At the GGA-PBEsol level, Ir adatom (single) on Ir(111), top layer Ir_3Cu in composition (remark: the same calculation in r2SCAN+rVV10 missed its lab check on metal adatoms; the added element's arrangement is assumed) shows an adsorption energy referenced to the isolated gas-phase atom (negative if bound) of -6.708 eV. At the r2SCAN+rVV10 level, an isolated Ti adatom on H-covered Ru(0001) (1 ML H, fcc sites) (remark: this method missed its lab check on metal adatoms) shows an adsorption energy referenced to the isolated gas-phase atom (negative if bound) of -4.923 eV. At the rev-vdW-DF2 level, a single Co adatom on monolayer h-BN (remark: the same calculation in r2SCAN+rVV10 missed its lab check on metal adatoms) shows an adsorption energy referenced to the isolated gas-phase atom (negative if bound) of -0.565 eV. At the HSE06+D3(BJ)//r2SCAN+rVV10 level, an isolated Ir atom on bare Ge(100) with tilted surface dimers in p(2×2) order (remark: the same calculation in r2SCAN+rVV10 missed its lab check on metal adatoms; the adatom is metastable, as it's lower once it enters or rearranges the surface) shows an adsorption energy referenced to the isolated gas-phase atom (negative if bound) of -5.222 eV. According to rev-vdW-DF2, an isolated Al adatom on Cl-terminated Si(100)-(2×1) (one Cl per dimer atom) (remark: the same calculation in r2SCAN+rVV10 missed its lab check on metal adatoms; a lower site between the capping atoms may have been missed) has an adsorption energy referenced to the isolated gas-phase atom (negative if bound) of -1.820 eV. At the r2SCAN+rVV10 level, Pt_1 on clean AlN(10-10) (remark: this method missed its lab check on metal adatoms) shows an adsorption energy referenced to the isolated gas-phase atom (negative if bound) of -4.234 eV. According to RPBE, a single Mo adatom on Co(0001) with Si in a quarter of its top layer (remark: the same calculation in r2SCAN+rVV10 missed its lab check on metal adatoms; the added element's arrangement is assumed) has an adsorption energy referenced to the isolated gas-phase atom (negative if bound) of -3.217 eV. According to RPBE, a lone Cu adatom on the Au-alloyed W(110) surface, with Au in 25% of top-layer sites (remark: the same calculation in r2SCAN+rVV10 missed its lab check on metal adatoms; the added element's arrangement is assumed) has an adsorption energy referenced to the isolated gas-phase atom (negative if bound) of -3.094 eV.